Simulation summary

1. indium-doped GaN, hexagonal BN-like polymorph with planarity enforced, 8.33% cation-site doping, film constrained in plane to the (0001) net of the wurtzite phase, equibiaxial strain -3%, alloy modeled by one Ga44In4N48 SQS: r2SCAN+rVV10 mean Bader charge of Ga 1.64 e, mean Bader charge of In 1.61 e, mean Bader charge of N -1.64 e